crystal	space group	system	method	remark	result
monoclinic HfO2	P21/c	Al on Hf's site next to La on Hf's site	HSE06 hybrid DFT	the host may rearrange around Al_Hf–La_Hf(0)	(0/-2) CTL above the VBM 1.63 eV; (0/-2) CTL below the CBM 4.06 eV
SnAg2BaSeS3	#1	S_{Se} defect, in the growth regime where the defect forms most readily	r2SCAN+rVV10 with HSE06 band edges	further charges may be stable	formation energy (EF = Eg/2) -0.05 eV
LiTlNd2Mo4O16	C2/c	Nd on Li's site, in the growth that favours it most	r2SCAN with HSE06 band edges	further charges may be stable	formation energy (EF = Eg/2) -0.28 eV
IrNb2S6	#12	-	r2SCAN+rVV10	-	bandgap calculated with spin–orbit coupling (SOC) 0.00 eV